DFT results

Task: estimate the HSE06 ΔSCF on r2SCAN+rVV10 geometries result for an Al atom (in C6H19AlN3; bonded to 3 N, and to Si of the surface) of reacted Al(NMe2)3 (turned into C6H19AlN3 (with H from the slab, on Si)) on H-terminated Si(100)-(2×1) (one H per dimer atom) (surface concentration Γ = 0.85 nm⁻²) (remark: not checked against measurements; other products may be lower).
Answer: core-level Al 2p3/2 binding-energy shift (relative to Al bonded to 3 N in gaseous Al(NMe2)3) -1.22 eV

Q: What does PBEsol (partly with r2SCAN force constants) + T-matrix and Boltzmann transport give for sulfur on the oxygen site in wurtzite zinc monoxide (neutral defect, directionally averaged) (remark: the same calculation in r2SCAN missed its lab check)?
A: The lattice thermal conductivity at 300 K (1e17 defects/cm³) is 46.4 W/(m K), the lattice thermal conductivity at 300 K (1e18 defects/cm³) is 46.2 W/(m K), the lattice thermal conductivity at 300 K (1e19 defects/cm³) is 45.1 W/(m K), the lattice thermal conductivity at 300 K (1e20 defects/cm³) is 37.8 W/(m K) and the lattice thermal conductivity at 300 K (1e21 defects/cm³) is 22.0 W/(m K).

Task: estimate the DFT-r2SCAN result for an O vacancy near the interface of amorphous Al2O3 on amorphous In3GaZn2O8 (5.2 Å into the amorphous Al2O3 from interface 1, at a site bonded to 4 Al) (remark: one site in one model; shallow levels aren't counted; a nearby site is lower; a lower state of another sort isn't counted; a lower structure may be missing).
Answer: stable charge across the gap of amorphous In3GaZn2O8 2 e

Task: estimate the ωB97M-V//ωB97X-D3(BJ) result for the gas-phase dissociation MoOCl(OtBu) → MoO(OtBu) + Cl (remark: not checked against measurements).
Answer: bond dissociation energy at 0 K 4.37 eV

Task: estimate the LAK on r2SCAN geometries result for a Ga atom (bonded to 5 O; 3.63 Å from the defect) at an O vacancy holding one H (charge -1; as H on metal; the missing O was bonded to 1 In, 1 Ga and 1 Zn; nearest metals Zn at 1.5 Å, Ga at 1.6 Å, In at 2.4 Å, Ga at 3.1 Å and Zn at 3.3 Å) in In-Ga-Zn oxide (amorphous, 1:3:2 metal atomic ratio) (remark: such values missed their lab check; a learned potential made the glass; the structure isn't a minimum in HSE06; metals trap two of the electrons, and in HSE06 such forms are almost never as stable as charge +1).
Answer: quadrupole coupling C_Q of ⁷¹Ga -23.4 MHz

Task: estimate the LAK on r2SCAN geometries result for an In atom (neighbours O at 2.08, 2.17, 2.18, 2.19 and 2.22 Å; nearest metal Zn at 2.92 Å; 2.35 Å from the defect) at an O vacancy (charge +1; the missing O was bonded to 2 In, 1 Ga and 1 Zn; nearest metals Ga at 1.7 Å, In at 2.4 Å, Zn at 2.6 Å, In at 2.8 Å and Zn at 3.2 Å) in InGaZnO₄ (amorphous) (remark: not checked against measurements; a learned potential made the glass; the isotropic part lacks core polarization; this form is never the stable one in HSE06).
Answer: isotropic ¹¹⁵In hyperfine coupling 396 MHz, principal ¹¹⁵In hyperfine value (smallest in size) 374 MHz, principal ¹¹⁵In hyperfine value (middle in size) 376 MHz and principal ¹¹⁵In hyperfine value (largest in size) 439 MHz

Task: estimate the transition-state theory on r2SCAN+rVV10 result for the reaction Si3H8(g) + H* → Si2H5* + SiH4(g) (exchange with a surface group; the molecule's Si atom gives one of its own H atoms to the leaving group, and takes the surface's) at a surface Ge atom on hydrogen-covered germanium (110) surface (A = 1.36 nm² per surface cell) (remark: not checked against measurements).
Answer: log10 of the rate of crossing the barrier in s⁻¹ (from the gas at 1 Torr, per free site, 300 °C) -11.8, log10 of the rate of crossing the barrier in s⁻¹ (from the gas at 1 Torr, per free site, 400 °C) -9.9, log10 of the rate of crossing the barrier in s⁻¹ (from the gas at 1 Torr, per free site, 500 °C) -8.4, log10 of the rate constant of crossing the barrier in s⁻¹ (from the adsorbed state, 300 °C) -3.1, log10 of the rate constant of crossing the barrier in s⁻¹ (from the adsorbed state, 400 °C) -0.9 and log10 of the rate constant of crossing the barrier in s⁻¹ (from the adsorbed state, 500 °C) 0.8

Task: estimate the transition-state theory on ωB97M-V//r2SCAN+rVV10 result for the reaction O-H* + Si3H8 → O-SiH2(SiH3)* + SiH4 on OH-terminated amorphous SiO₂ (4.1 OH nm⁻²) (in-plane cell area 1.45 nm², pressure of the gas 10 Pa) (remark: r2SCAN+rVV10 missed its lab check on sticking probabilities; one patch of a glass that a learned potential made; the slab has a lower form; with estimated vibrations).
Answer: log10 of the rate constant of the reaction from the adsorbed state in s⁻¹ (250 °C) -6.6

Q: What does RPBE ΔSCF on r2SCAN+rVV10 geometries give for a C atom (in CH; bonded to H, and to 3 Rh of the surface) of reacted CH2 (split into CH (on Rh) and H (on Rh)) on clean Rh(111) (surface concentration Γ = 1.01 nm⁻²) (remark: not checked against measurements; other products may be lower)?
A: The core-level C 1s binding-energy shift (relative to C bonded to 4 H in gaseous CH4, after adding the adsorbate-free surface's work function) is -2.41 eV.

Q: What does r2SCAN ΔSCF on HSE06 geometries give for a C atom (bonded to 3 Si at 1.79 to 1.81 Å; 0.0 Å from the defect's centre; 0.8 Å into the 4H-SiC from the interface) at a C dangling bond (backed by three Si) (charge -1; 0.8 Å into the 4H-SiC from the interface) in a stack of SiO2 on 4H-SiC(11-20) (remark: atoms' shifts narrowly missed their lab check; one small model of the interface)?
A: The core-level C 1s binding-energy shift (relative to the same atom without the defect) is -2.36 eV.

Q: What does r2SCAN ΔSCF on r2SCAN+rVV10 geometries give for a surface Co atom (bonded to 9 Co, and to C of the adsorbate; level with the adsorbate-free surface's top heavy atom; one of 6 alike) beside reacted Mo(CO)6 (split into C5MoO5 (on Co) and CO (on Co)) on clean Co(0001) (surface concentration Γ = 1.19 nm⁻²) (remark: its lab check passed, but had no case like this; its calibration, in a metal, may not carry over; other products may be lower; about the mean of a spin-split line)?
A: The core-level Co 2p3/2 binding energy (from the Fermi level, calibrated to one measured line) is 778.32 eV.

Task: estimate the HSE06 on r2SCAN geometries result for an In atom (bonded to 3 O and 2 H; to 5 O without the defect; 1.86 Å from the defect) at an O vacancy holding two H (charge 0; as two H on metals; the missing O was bonded to 4 In; nearest metals In at 2.3 Å, In at 2.6 Å, In at 2.6 Å, In at 2.8 Å and Zn at 3.0 Å) in amorphous indium zinc oxide with an atomic In:Zn ratio of 1:2 (remark: such values missed their lab check, which had only other elements; a learned potential made the glass).
Answer: quadrupole coupling C_Q of ¹¹⁵In -199 MHz

Task: estimate the CCSD(T)//PBE0-D3(BJ) result for the gas-phase reaction Ti(NHEt)(NMe2)3 → Ti(NMe2)3 + NHEt (remark: not checked against measurements).
Answer: bond dissociation enthalpy at 298 K 369.1 kJ/mol

Q: What does r2SCAN+rVV10//rev-vdW-DF2 give for the CCHC(C)CHCCHC/Ru(101̄1) adsorption system (remark: the same calculation in rev-vdW-DF2 missed its lab check)?
A: The formation energy (against CH4(g) and H2(g)) is 7.73 eV.

Q: What does RPBE + a Boltzmann size-effect model give for B2 RhAl in Pm-3m (averaged over orientations, single crystal with fully diffuse surfaces) (remark: not checked against measurements; its bulk resistivity comes from a calculation that missed its lab check)?
A: The thin-film resistivity at 295 K (5 nm thick) is 20.7 μΩ cm, the thin-film resistivity at 295 K (10 nm thick) is 13.7 μΩ cm, the thin-film resistivity at 295 K (20 nm thick) is 9.75 μΩ cm and the thin-film resistivity at 295 K (50 nm thick) is 6.96 μΩ cm.

Q: What does DFT-r2SCAN give for amorphous indium gallium oxide (1:2 In:Ga) with one O replaced by N (on a fourfold-coordinated O site with Ga (1.93, 1.95, 1.97 Å) and In (2.15 Å) neighbors in the pristine host) (remark: a learned potential made the glass; not checked against measurements, and a related check on crystals missed; the RPA puts such levels lower in energy; one site in one model; may include the glass's own relaxation; includes a lasting rearrangement of the glass)?
A: The transition level below conduction band (+1/-1) is 0.57 eV.

Task: estimate the r2SCAN-D4//ωB97X-D3(BJ) result for gaseous GaMe3(CO) (name: carbonyltrimethylgallium) (remark: not checked against measurements).
Answer: vertical ionization energy 8.97 eV, adiabatic ionization energy 8.11 eV, adiabatic electron affinity 0.66 eV and anion vertical detachment energy 1.41 eV

Q: What does DFT-PBEsol give for the Cd_Al substitutional defect at the Σ5(210)[001] STGB in fcc Al (one Cd per 0.18 nm² of grain boundary, 0 K tensile test along the boundary normal without Poisson contraction, 32-site bicrystal, smallest width 4.0 Å, boundary separation 15 Å, strain referenced to the pristine bicrystal length, tensile positive) (remark: not fully relaxed)?
A: The normal stress (at 18.75% strain) is 4.9 GPa, the normal stress (at 19.5% strain) is 6.0 GPa and the normal stress (at 21% strain) is 5.6 GPa.

Task: estimate the ωB97M-V/SMD//B3LYP-D4 with no outer waters result for aqueous [Pt(C2H8N2)(H2O)2]²⁺ (square planar, singlet, ligand bound by 2 amine N; ligand, in any protonation state: ethylenediamine).
Answer: HOMO energy -9.912 eV, LUMO energy (may be a diffuse state) 0.468 eV, continuum solvation energy -875.4 kJ/mol and dipole moment (about the center of mass) 1.89 D

Q: What does harmonic transition-state theory on r2SCAN+rVV10//rev-vdW-DF2 give for H transfer from adsorbed cyclo[CH₂CH₂CH₂CH₂CH₂] to the Si-terminated tetragonal MoSi₂(112) surface to form adsorbed cyclo[CH₂CH₂CH₂CH₂CH] (remark: the same calculation in rev-vdW-DF2 missed its lab check on barriers)?
A: The log10 of the forward rate constant in s⁻¹ (200 °C) is 0.8, the log10 of the forward rate constant in s⁻¹ (300 °C) is 2.7, the log10 of the forward rate constant in s⁻¹ (400 °C) is 4.1, the log10 of the backward rate constant in s⁻¹ (300 °C, per site at unit coverages) is -5.1 and the log10 of the reaction probability per collision from the gas (300 °C) is -9.5.

Q: What does DFT-r2SCAN give for an O atom (bonded to 1 In and 3 Zn; 2.68 Å from the defect) at an O vacancy holding two H (charge +2; as one H on metal and a hydroxyl; the missing O was bonded to 1 In and 3 Zn; nearest metals Zn at 1.8 Å, In at 2.0 Å, Zn at 2.4 Å, Zn at 2.4 Å and In at 3.6 Å) in In-Ga-Zn oxide (amorphous, 5:1:6 metal atomic ratio) (remark: such values missed their lab check; a learned potential made the glass; includes a lasting rearrangement of the glass)?
A: The quadrupole coupling C_Q of ¹⁷O is 2.27 MHz and the field-gradient asymmetry η is 0.23.

Task: estimate the r2SCAN-D4//ωB97X-D3(BJ) result for the gas-phase dissociative ionization e⁻ + ZrCl2Br → ZrCl2⁺ + Br + 2 e⁻ (remark: not checked against measurements).
Answer: thermochemical threshold energy at 0 K 11.85 eV

Q: What does r2SCAN+rVV10 give for a 3-atom Cu cluster on bare bixbyite In2O3(111) (most stable three-dimensional or standing geometry)?
A: The shortest Cu-Cu distance within the cluster is 2.28 Å, the shortest distance to a surface O atom is 1.84 Å, the net Bader charge on the cluster is 0.62 e, the net Hirshfeld spin moment on the cluster is 0.0 μB and the adhesion energy against the free cluster frozen in this shape (positive if bound) is 4.66 eV.

Task: estimate the HSE06 on r2SCAN geometries result for an O atom (bonded to 2 In and 1 Ga; 3.36 Å from the defect) at interstitial H (charge -1; as H on metal; nearest metals Zn at 1.5 Å, In at 2.0 Å, In at 3.3 Å, Zn at 3.6 Å and In at 3.7 Å) in In-Ga-Zn oxide (amorphous, 1:1:2 metal atomic ratio) (remark: such values missed their lab check; a learned potential made the glass; usually not the lowest form at this charge; includes a lasting rearrangement of the glass).
Answer: quadrupole coupling C_Q of ¹⁷O 4.84 MHz

Task: estimate the r2SCAN+rVV10 result for Si2Cl6 adsorbed on a free sheet of graphene (coverage 0.77 per nm², intact) (remark: not checked against measurements).
Answer: adsorption energy (negative if bound) -0.47 eV

Task: estimate the r2SCAN + transition-state theory result for interstitial H in amorphous In-Ga-Zn oxide (In:Ga:Zn = 3:2:1) (174-atom sample no. 4) (remark: a learned potential made the glass; the activation energy is too high, to judge by measurements).
Answer: activation energy of the defect's diffusivity (charge +1, 100 to 400 °C) 1.08 eV and log10 of the diffusivity's Arrhenius prefactor in cm²/s (charge +1, 100 to 400 °C) -2.4

Task: estimate the rev-vdW-DF2 result for Mo₅Al₂₂ in Fdd2.
Answer: harmonic enthalpy of formation at 298 K -0.243 eV/atom

Task: estimate the r2SCAN+rVV10 result for the reaction Si-N + H2 → Si-H + H-N of one molecule with one Si-N bond in a-SiN:H with 20 at.% H (Si₄₄N₆₂H₂₆ model) (representative scissile bond of 1.71 Å, attacked Si center 4-fold coordinated by N, departing N 3-fold by Si, angled 117° and 126° from that bond) (remark: this method missed its lab check on reaction energies; the glass is a bond-switching model; the attacked bond doesn't fully break).
Answer: reaction energy (from the free gas and the empty glass, negative if favourable) 2.00 eV

Task: estimate the transition-state theory on HSE06-D3(BJ)//r2SCAN+rVV10 result for (cyclopentadienyl)tris(dimethylamido)hafnium adsorbed on a full inhibitor layer of ethanol (bound by EtOH + OH* → C2H5O* + H2O; 5.9 per nm²) on OH-terminated amorphous HfO₂ (6.7 OH nm⁻²) (A = 1.19 nm² per cell) (remark: not checked against measurements; one patch of a glass that a learned potential made; with estimated vibrations).
Answer: Arrhenius activation energy of molecular desorption (250 °C) 0.74 eV, log10 of the rate constant of molecular desorption in s⁻¹ (150 °C) 10.3 and log10 of the rate constant of molecular desorption in s⁻¹ (250 °C) 12.0

Q: What does DFT (LDA) give for Ca-substituted anatase TiO₂ with 2 Ca on the Ti sublattice and 2 vacancies on the O sublattice per 8 f.u. (lowest-energy configuration found, zero stress) (remark: the same calculation in r2SCAN+rVV10 missed its lab check; the rutile cell is probably only metastable; the rutile cell is partly reconstructed; the anatase cell is probably only metastable; the anatase cell is partly reconstructed; these methods wrongly put other TiO2 phases below rutile)?
A: The energy relative to the rutile phase is -139.2 meV per formula unit.

Task: estimate the r2SCAN-D4/SMD//B3LYP-D4 with no outer waters result for the aqueous conversion of [Cu(C4H13N3)(H2O)]⁺ (roughly tetrahedral, singlet, ligand bound by 3 amine N) to [Cu(C4H13N3)(H2O)2]⁺ (seesaw, singlet, ligand bound by 2 amine N) (balanced by liquid water; ligand, in any protonation state: diethylenetriamine) (remark: not checked against measurements).
Answer: standard Gibbs energy change at 25 °C 11.5 kJ/mol

Task: estimate the DFT-r2SCAN result for fluorine incorporated interstitially at the coincidence phase boundary between (111)-oriented Al₃Sc and Ti-terminated, (111)-oriented TiN (0.87 nm² of interface per solute atom, surface cell ratio 1:4, relative rotation 0°, residual TiN strain -3.4% / -3.4%) (remark: not checked against measurements; an idealized interface, with no sites tried inside the TiN; the conductor would break within itself first).
Answer: free-surface segregation energy from an interstitial site in bulk Al3Sc (negative if bound) (solute on the TiN fracture surface) -3.38 eV